When a (110) film of CuGeP2 (about 8 Å thick (on the ordered crystal's own axes)) is calculated with PBEsol, the cell length a is 6.445 Å, the lattice constant b is 6.445 Å, the average nearest-neighbor distance ⟨dNN⟩ is 2.235 Å and the thickness d from the bottommost to the topmost atom is 6.063 Å. We ran r²SCAN+D3(BJ) on Sb_Bi in Bi1 F6 Rh1 [R3̄] (1 out of 4) and found that its energy of substitution is 0.87 eV. When Cr2 Hf3 Si4 Ti1 [Amm2] is calculated with PBEsol, the average distance from Ti to its 15 nearest neighbors is 2.945 Å. We ran HSE06 on Al1 S4 Sr1 V1 [P4/nbm] and found that its net magnetic moment μ is 0.29 Bohr magnetons per atom. When the Nb2 Ta2 Ti1 (110) surface [C2/m] (13.0 Å thick film) is calculated with HISS, the calculated band gap is 0.00 eV. When Au_Ir in Ag2 Al4 Cu1 Ir1 [P3m1] (1 out of 4) is calculated with HSE06, the energy of substitution is 1.09 eV. We ran r²SCAN on the Ag1 Cu6 (112̄0) surface [R3̄] (3.4 Å thick film) and found that its average nearest-neighbor distance ⟨dNN⟩ is 2.426 Å, its geometric slab thickness excluding atomic radii is 2.552 Å and its minimum interatomic distance is 2.401 Å. When the Ga1 Rh1 Ru1 Ta1 (100) surface [I4̄m2] (8.2 Å thick film) is calculated with r²SCAN, the average nearest-neighbor distance ⟨dNN⟩ is 2.613 Å, the geometric slab thickness excluding atomic radii is 6.540 Å and the minimum interatomic distance is 2.579 Å. When V_Si (q = 0) (site 6 of 6) in C1 Si3 Sn1 [R3m] (cell size N_atoms = 40) is calculated with r²SCAN, the average outward relaxation of the first-neighbor shell around the defect is -0.312 Å and the largest displacement of a host atom is 0.359 Å. We ran HSE06+D3(BJ) on Br_S (site 3 of 3) in S3 Se1 W2 [Imm2] (1 out of 12) and found that its calculated largest spacing between adjacent energy levels near the Fermi level is 0.795 eV and its calculated gap between the highest occupied and lowest unoccupied levels is 0.000 eV. We ran r²SCAN+D3(BJ)-ATM on the Au1 Cu1 (001) surface [I4₁/amd] (12.0 Å thick film) and found that its E_surf is 1.47 J/m^2. We ran HSE06 on a (101) film of F1 I1 Rb1 (~8 Å thick, indexed on the ordered crystal's axes) and found that its ionisation energy is 5.10 eV. We ran PBEsol on a neutral Cu vacancy in Pt2CuAl [Pmmm] (32-atom cell, from the pure elements) and found that its formation energy E_f is 1.04 eV. When Be_Si in gupeiite (triiron silicide) (1 out of 8) is calculated with r²SCAN, the cell length a is 5.613 Å, the ⟨d⟩ from the doped site to its 8 NNs is 2.397 Å and the change in average atomic volume is -0.430 %. When the In1 Ir4 Se8 (001) surface [F4̄3m] (15.9 Å thick film) is calculated with r²SCAN, the E_surf is 0.45 J/m^2. When Pd3 Se2 Te2 [Cm] is calculated with r²SCAN+rVV10+SOC, the electronic DOS in a window of about ±0.4 eV centered on the Fermi energy is 0.412 states/eV per atom. When Rb substituting for K in K2HfH6 [P-62m] (8.33% Rb) is calculated with vdW-DF-cx, the calculated largest spacing between adjacent energy levels near the Fermi level is 3.829 eV and the calculated gap between the highest occupied and lowest unoccupied levels is 3.829 eV. We ran HSE06 on the Ga3 Zr5 (101) surface [I4/mcm] (11.9 Å thick film) and found that its work function Φ is 3.66 eV. When C_O in Al3 La9 O2 [P3̄m1] (1 out of 4) is calculated with PBEsol, the electronic DOS in a window of about ±0.4 eV centered on the Fermi energy is 0.927 states/eV per atom. When the Pb3 S1 Se3 Sn1 (010) surface [Cm] (10.6 Å thick film) is calculated with HSE06, the electron affinity χ is 3.64 eV. When Ti_W in strontium tungstate [C2/c] (1 out of 4) is calculated with HSE06, the calculated largest spacing between adjacent energy levels near the Fermi level is 3.578 eV, the calculated gap between the highest occupied and lowest unoccupied levels is 2.118 eV, the net spin magnetic moment per cell is 2 Bohr magnetons and the maximum local spin moment is 0.783 Bohr magnetons. When Ir1 O4 Rb3 [I4/mmm] is calculated with r²SCAN+D3(BJ)-ATM (remark: doubtful: it includes the strain energy of another functional's geometry), the formation energy per atom is -1.40 eV per atom. We ran r²SCAN+D3(BJ) on the C3 Hf1 Si2 (100) surface [Imm2] (9.6 Å thick film) and found that its ionisation energy is 4.50 eV. We ran r²SCAN on As substituting for Pb in Ag5Pb2O6 [P-31m] (16.7% As) and found that its electronic DOS in a window of about ±0.4 eV centered on the Fermi energy is 0.122 states/eV per atom.